DFT results

DFT-r2SCAN gives K3AlF6 [R-3] an enthalpy of formation of -3.43 eV per atom. In the lab, K3AlF6 (tetragonal, I41/a) shows a formation enthalpy of -3326.3 kJ/mol (298 K).